compound	space group	functional	result
ThNH	F-43m	r2SCAN meta-GGA	distance between the nearest thorium and hydrogen atoms 2.42 angstrom; distance between the nearest thorium and nitrogen atoms 2.42 angstrom
Ca2PdCu3As4	P-4m2	r2SCAN meta-GGA	electric field gradient Vzz at Ca 0.37 ×10²¹ V/m²; electric field gradient asymmetry η at the calcium nucleus 0.83; size of the Ca NMR quadrupolar coupling CQ 0.365 MHz; Ca NQR frequency ν_NQR (highest line) 0.073 MHz